## tolovkite (IrSbS) [No. 198]
DFT (PBEsol) results
remark: without LO-TO splitting
highest Γ-point phonon frequency: 355 cm-1

## Ta$_{3}$HfV$_{2}$C$_{6}$ [No. 99]
DFT (r2SCAN) results
theoretical density: 11.57 g cm⁻³
average nearest-neighbor distance ⟨d$_{NN}$⟩: 2.122 Å
cell length a: 3.127 Å
unit-cell parameter c: 13.15 Å
average nearest-neighbor distance at the 6-coordinate Hf site: 2.231 Å

## Sc$_{3}$Ti$_{3}$In$_{2}$ [No. 38]
hybrid DFT (HSE06) results
remark: doubtful
formation energy per atom: -0.3 eV atom⁻¹

## TaWGeSi3 [P4mm], -0.8% biaxial strain in the (100) plane
rev-vdW-DF2 results
DOS near E$_{F}$ (about ±0.2 eV): 0.223 states/eV per atom

## Fr2BiP2 [Fmmm]
DFT (r2SCAN) results
electron effective mass m*: 0.85 m_e

## La$_{2}$O$_{2}$Se [No. 139], +1% (001) biaxial strain, out-of-plane dimension fixed
MS1 results
elastic strain energy: 2.260 meV atom⁻¹
mean in-plane normal stress in the tension-positive convention: 1.938 GPa

## Ge3Se4O2 [P1], -1.2% biaxial strain in the (010) plane
DFT (r2SCAN) results
longest Ge–X distance (X = first-shell neighbor): 1.787 Å
strain perpendicular to the (010) plane: 0.940 %

## Mg3Nb2O8 [C2/m], -3% uniaxial strain along [001]
HSE06+BSE results
E$_{b}$ (lowest direct exciton): 1.658 eV
lowest optically allowed excitonic transition energy: 4.820 eV
refractive index n at 589 nm with electron-hole interaction: 1.965

## Sn3GeTe4 [Pm]
r²SCAN+rVV10 results
average nearest-neighbor distance at the 3-coordinate Te site: 2.921 Å

## HfZrSnC [No. 164]
r²SCAN+SOC results
formation energy per atom: -0.9 eV atom⁻¹

## wurtzite MgSe, (11$\bar{2}$0) plane strained biaxially by +2.4%
DFT (PBEsol) results
computed bandgap: 2.3 eV
measured: unstrained MgSe (zinc blende, F-43m): band gap = 4.05 eV (300 K)

## Cu$_{3}$Zn$_{2}$Al [No. 65]
DFT (r2SCAN) results
DOS near E$_{F}$ (about ±0.2 eV): 0.192 states/eV per atom

## Ba2ZrSnO6 [Fm-3m]
BEEF-vdW results
volume per atom: 15 Å³/atom

## GaSnSe3 [P-31m], +0.75% biaxial strain in the (0001) plane
r²SCAN+D3(BJ) results
strain perpendicular to the (0001) plane: -0.402 %

## ZnVF$_{6}$ [No. 166]
DFT (PBEsol) results
formation energy per atom: -2.3 eV atom⁻¹

## GaAl$_{2}$As$_{2}$Sb [No. 119]
PET-MAD-S 1.6 (machine-learned potential) results
lowest zone-center optical phonon frequency (negative if imaginary): 70.72 cm-1

## Ga$_{4}$AlP$_{2}$Bi$_{3}$ [No. 8]
DFT (PBEsol) results
DOS near E$_{F}$ (about ±0.4 eV): 0.078 states/eV per atom
maximum zone-centre phonon frequency ω$_{max}$ of the modelled cell: 394.9 cm-1

## AgBSe$_{2}$ [No. 122]
DFT (r2SCAN) results
remark: without LO-TO splitting
highest Γ-point phonon frequency: 578 cm-1

## VWS4 [Amm2], lattice fixed to that of NbWS4
PBEsol+DMFT results
largest paramagnetic-state d-shell local moment at long times: 0.535 μB
largest instantaneous d-shell magnetic moment: 1.827 μB
quasiparticle mass enhancement: 1.544

## SrCu$_{2}$Zn [No. 166]
DFT (PBEsol) results
θ$_{D}$^el: 256.5 K

## Ni2Ga2Sn [P-3m1], -1.5% biaxial strain in the (0001) plane
DFT (PBEsol) results
remark: doubtful
elastic strain energy: 5.022 meV atom⁻¹

## Sc$_{2}$ZnSiO$_{6}$ [No. 146]
DFT (r2SCAN) results
volume per atom: 11 Å³/atom

## BaAg2HfSe4 [I222]
DFT (PBEsol) results
volume per atom: 27 Å³/atom

## ZrTa$_{2}$Si$_{2}$ [No. 127]
DFT (PBEsol) results
stiffness matrix element C33: 309.3 GPa
stiffness matrix element C44: 134.2 GPa
Poisson's ratio (Hill): 0.238
longitudinal acoustic velocity (polycrystalline average): 5.869 km/s
polycrystalline transverse sound velocity: 3.443 km/s
θ$_{D}$^el: 448.8 K